Calculated properties

DFT (PBEsol) predicts that polar Pca2₁ ZrO2 containing Ca on 3.12% of cation sites together with compensating O-site vacancies on 1.56% of O sites (zero external stress, one Zr31CaO63 SQS supercell, one domain, index 1 for the long axis and 3 for the polar axis, pointing along P relative to fluorite) (remark: not checked against measurements) has an elastic stiffness coefficient c11 (Voigt notation) of 350 GPa, an elastic stiffness coefficient c22 (Voigt notation) of 362 GPa, an elastic stiffness coefficient c33 (Voigt notation) of 359 GPa, an elastic stiffness coefficient c23 (Voigt notation) of 124 GPa, an elastic stiffness coefficient c13 (Voigt notation) of 113 GPa and an elastic stiffness coefficient c12 (Voigt notation) of 143 GPa.